First-principles data

Formula, Symmetry, Method, Remark, Highest zone-center phonon frequency [cm⁻¹]
orthorhombic PtCoNi2B2, "Fmm2, no. 42", PET-OMat-S (machine-learned potential), without LO-TO splitting, 501